{"compound": "In3Pt2Co", "space_group": "#164", "method": "MS1", "N(E) within ~0.2 eV of EF [states/eV per atom]": 0.300, "DOS spin polarization near EF [%]": -8.31, "largest local magnetic moment (spin contribution) [Bohr magnetons]": 1.742}
{"compound": "ZnAu2Sc3", "space_group": "#123", "method": "r2SCAN", "N(E) within ~0.2 eV of EF [states/eV per atom]": 0.638}
{"compound": "AgFeO4", "space_group": "#82", "system": "-0.8% biaxial strain in the (100) plane", "method": "LDA", "N(E) within ~0.2 eV of EF [states/eV per atom]": 0.628, "DOS spin polarization near EF [%]": 58.48, "largest local magnetic moment (spin contribution) [Bohr magnetons]": 0.589}
{"compound": "BiCdTl3", "space_group": "#11", "method": "BEEF-vdW", "remark": "doubtful", "N(E) within ~0.2 eV of EF [states/eV per atom]": 0.478}
{"compound": "MoW2Al6", "space_group": "C222", "system": "at 6 GPa", "method": "r2SCAN+rVV10", "N(E) within ~0.2 eV of EF [states/eV per atom]": 0.639}
{"compound": "Ni6PdMn", "space_group": "#187", "method": "OFR2", "N(E) within ~0.2 eV of EF [states/eV per atom]": 1.252, "DOS spin polarization near EF [%]": -71.22, "largest local magnetic moment (spin contribution) [Bohr magnetons]": 3.483}
{"compound": "hcp aluminum", "system": "-0.8% uniaxial strain along [0001]", "method": "HSE12s", "N(E) within ~0.2 eV of EF [states/eV per atom]": 0.361, "avg. Fermi velocity vF [10⁵ m/s]": 16.66}
{"compound": "Cu3Au2Ca2", "space_group": "#12", "method": "PBEsol", "N(E) within ~0.2 eV of EF [states/eV per atom]": 0.318}